According to ωB97M-V//ωB97X-D3(BJ), the gas-phase reaction In(CH3)I2 + HI → InI3 + CH4 has an Eckart tunnelling correction κ for the highest-energy TS at 100 °C of 2.5, an Eckart tunnelling correction κ for the highest-energy TS at 200 °C of 1.7, an Eckart tunnelling correction κ for the highest-energy TS at 300 °C of 1.4 and an Eckart tunnelling correction κ for the highest-energy TS at 400 °C of 1.3. At the ωB97M-V//ωB97X-D3(BJ) level, gas-phase ligand exchange between HfI4 and BCl3 to form HfClI3 and BCl2I shows an Eckart tunnelling correction κ for the highest-energy TS at 100 °C of 1, an Eckart tunnelling correction κ for the highest-energy TS at 200 °C of 1, an Eckart tunnelling correction κ for the highest-energy TS at 300 °C of 1 and an Eckart tunnelling correction κ for the highest-energy TS at 400 °C of 1. At the ωB97M-V//ωB97X-D3(BJ) level, the gas-phase reaction SiH2I2 + HBr → SiHBrI2 + H2 shows an Eckart tunnelling correction κ for the highest-energy TS at 100 °C of 1.5, an Eckart tunnelling correction κ for the highest-energy TS at 200 °C of 1.3, an Eckart tunnelling correction κ for the highest-energy TS at 300 °C of 1.2 and an Eckart tunnelling correction κ for the highest-energy TS at 400 °C of 1.1. At the ωB97M-V//ωB97X-D3(BJ) level, the gas-phase protolysis Al(C2H5)3 + CH3SH → Al(C2H5)2(CH3S) + C2H6 shows an Eckart tunnelling correction κ for the highest-energy TS at 100 °C of 1.9, an Eckart tunnelling correction κ for the highest-energy TS at 200 °C of 1.5, an Eckart tunnelling correction κ for the highest-energy TS at 300 °C of 1.3 and an Eckart tunnelling correction κ for the highest-energy TS at 400 °C of 1.2. At the ωB97M-V//ωB97X-D3(BJ) (ωB97X-V for some structures) level, gas-phase ligand exchange between RuOF4 and Al(C2H5)3 to form RuO(C2H5)F3 and Al(C2H5)2F shows an Eckart tunnelling correction κ for the highest-energy TS at 100 °C of 1, an Eckart tunnelling correction κ for the highest-energy TS at 200 °C of 1, an Eckart tunnelling correction κ for the highest-energy TS at 300 °C of 1 and an Eckart tunnelling correction κ for the highest-energy TS at 400 °C of 1. According to ωB97M-V//ωB97X-D3(BJ), the gas-phase reaction Mo(NH2)2F4 + NH3 → Mo(NH2)3F3 + HF has an Eckart tunnelling correction κ for the highest-energy TS at 100 °C of 1, an Eckart tunnelling correction κ for the highest-energy TS at 200 °C of 1, an Eckart tunnelling correction κ for the highest-energy TS at 300 °C of 1 and an Eckart tunnelling correction κ for the highest-energy TS at 400 °C of 1. According to ωB97M-V//ωB97X-D3(BJ), the abstraction reaction IrCl(CO)3 + SiCl3 → Ir(CO)3 + SiCl4 in the gas phase has an Eckart tunnelling correction κ for the highest-energy TS at 100 °C of 1, an Eckart tunnelling correction κ for the highest-energy TS at 200 °C of 1, an Eckart tunnelling correction κ for the highest-energy TS at 300 °C of 1 and an Eckart tunnelling correction κ for the highest-energy TS at 400 °C of 1. At the ωB97M-V//ωB97X-D3(BJ) level, the gas-phase protolysis Ir(CH2CHCHCH2)Cp + HCl → Ir(CH2CHCHCH2)Cl + CpH shows an Eckart tunnelling correction κ for the highest-energy TS at 100 °C of 1, an Eckart tunnelling correction κ for the highest-energy TS at 200 °C of 1, an Eckart tunnelling correction κ for the highest-energy TS at 300 °C of 1 and an Eckart tunnelling correction κ for the highest-energy TS at 400 °C of 1. At the ωB97M-V//ωB97X-D3(BJ) (ωB97X-V for some structures) level, RuCl2(CO)2 + SiH2Cl2 → Ru(SiH2Cl)Cl3(CO)2 (gas phase, oxidative addition) shows an Eckart tunneling correction factor at 100 °C for the highest transition state on the triplet path of 1, an Eckart tunneling correction factor at 200 °C for the highest transition state on the triplet path of 1, an Eckart tunneling correction factor at 300 °C for the highest transition state on the triplet path of 1 and an Eckart tunneling correction factor at 400 °C for the highest transition state on the triplet path of 1. According to ωB97M-V//ωB97X-D3(BJ), the gas-phase protolysis Ni(CH2CHCH2)Cp + (CH3)3CNH2 → Ni((CH3)3CNH)Cp + CH3CHCH2 has an Eckart tunneling correction factor at 100 °C for the highest transition state on the triplet path of 4.7, an Eckart tunneling correction factor at 200 °C for the highest transition state on the triplet path of 2.5, an Eckart tunneling correction factor at 300 °C for the highest transition state on the triplet path of 1.8 and an Eckart tunneling correction factor at 400 °C for the highest transition state on the triplet path of 1.5. At the ωB97M-V//ωB97X-D3(BJ) level, gas-phase ligand exchange between Ti(CH3)Cl3 and AlCl3 to form TiCl4 and Al(CH3)Cl2 shows an Eckart tunnelling correction κ for the highest-energy TS at 100 °C of 1, an Eckart tunnelling correction κ for the highest-energy TS at 200 °C of 1, an Eckart tunnelling correction κ for the highest-energy TS at 300 °C of 1 and an Eckart tunnelling correction κ for the highest-energy TS at 400 °C of 1. At the ωB97M-V//ωB97X-D3(BJ) level, the gas-phase reaction Al(CH3CH(CH3)O)(CH3)2 + Si(OH)3(Si(OH)3) → Al(CH3CH(CH3)O)(Si(OH)3)(CH3) + Si(OH)3(CH3) (second reactant: a molecular model of an oxygen vacancy, which is an Si-Si bond; surface modeled: silica) (remark: another of the model's groups binds in the highest saddle, which may lie too low) shows an Eckart tunnelling correction κ for the highest-energy TS at 100 °C of 1, an Eckart tunnelling correction κ for the highest-energy TS at 200 °C of 1, an Eckart tunnelling correction κ for the highest-energy TS at 300 °C of 1 and an Eckart tunnelling correction κ for the highest-energy TS at 400 °C of 1. At the ωB97M-V//ωB97X-D3(BJ) level, the gas-phase addition of GeH4 to WO2Cl2 to form W(GeH3O)(OH)Cl2 shows an Eckart transmission coefficient at 100 °C for the highest-energy transition state of the singlet path of 1.3, an Eckart transmission coefficient at 200 °C for the highest-energy transition state of the singlet path of 1.2, an Eckart transmission coefficient at 300 °C for the highest-energy transition state of the singlet path of 1.1 and an Eckart transmission coefficient at 400 °C for the highest-energy transition state of the singlet path of 1.1. According to ωB97M-V//ωB97X-D3(BJ), the gas-phase ligand exchange AlH(CH3)Cl + SiH4 → AlH2Cl + SiH3CH3 has an Eckart tunnelling correction κ for the highest-energy TS at 100 °C of 1.1, an Eckart tunnelling correction κ for the highest-energy TS at 200 °C of 1.1, an Eckart tunnelling correction κ for the highest-energy TS at 300 °C of 1 and an Eckart tunnelling correction κ for the highest-energy TS at 400 °C of 1. At the ωB97M-V//ωB97X-D3(BJ) level, the gas-phase oxidative addition CuI + CH3OH → CuH(CH3O)I shows an Eckart tunneling correction factor at 100 °C for the highest transition state on the triplet path of 4.3, an Eckart tunneling correction factor at 200 °C for the highest transition state on the triplet path of 2.3, an Eckart tunneling correction factor at 300 °C for the highest transition state on the triplet path of 1.7 and an Eckart tunneling correction factor at 400 °C for the highest transition state on the triplet path of 1.5. According to ωB97M-V//ωB97X-D3(BJ), the gas-phase abstraction MoH2(EtCp)2 + H → MoH2(cyclo[C(CHCH3)CHCHCHCH])(EtCp) + H2 has an Eckart tunnelling correction κ for the highest-energy TS at 100 °C of 3.7, an Eckart tunnelling correction κ for the highest-energy TS at 200 °C of 2.2, an Eckart tunnelling correction κ for the highest-energy TS at 300 °C of 1.7 and an Eckart tunnelling correction κ for the highest-energy TS at 400 °C of 1.5. According to ωB97M-V//ωB97X-D3(BJ), the gas-phase insertion Nb(CH3)3Cl2 + SiF2 → Nb(SiF2CH3)(CH3)2Cl2 has an Eckart tunnelling correction κ for the highest-energy TS at 100 °C of 1, an Eckart tunnelling correction κ for the highest-energy TS at 200 °C of 1, an Eckart tunnelling correction κ for the highest-energy TS at 300 °C of 1 and an Eckart tunnelling correction κ for the highest-energy TS at 400 °C of 1. At the ωB97M-V//ωB97X-D3(BJ) level, the gas-phase silylation SiH(N(CH3)2)3 + Si2H6 → CH3N(CH3)SiH(SiH3)N(CH3)CH3 + SiH3N(CH3)2 shows an Eckart tunnelling correction κ for the highest-energy TS at 100 °C of 1, an Eckart tunnelling correction κ for the highest-energy TS at 200 °C of 1, an Eckart tunnelling correction κ for the highest-energy TS at 300 °C of 1 and an Eckart tunnelling correction κ for the highest-energy TS at 400 °C of 1. At the ωB97M-V//ωB97X-D3(BJ) level, the gas-phase ligand exchange via proton transfer PtF6 + (CH3)3CNH2 → Pt((CH3)3CNH)F5 + HF shows an Eckart tunnelling correction κ for the highest-energy TS at 100 °C of 1, an Eckart tunnelling correction κ for the highest-energy TS at 200 °C of 1, an Eckart tunnelling correction κ for the highest-energy TS at 300 °C of 1 and an Eckart tunnelling correction κ for the highest-energy TS at 400 °C of 1.